Computed values

Within RPBE on r²SCAN geometries, Cr migration by the interstitial mechanism in Ti5Si3 in P63/mcm is found to have a magnetic moment of Cr at the transition state of 0 Bohr magnetons.